Computed values

W8NbMo in P-1, -1.5% biaxial strain in the (001) plane by HSE12s+SOC (remark: doubtful) → density of states within about 0.2 eV of the Fermi level 0.310 states/eV per atom
FeNi<sub>2</sub>Se<sub>4</sub> in C2/m, No. 12 by GGA-PBEsol (remark: doubtful: it relaxed to a cell whose proportions differ from the given one's by over 8%; without LO-TO splitting) → highest zone-center phonon frequency 242 cm-1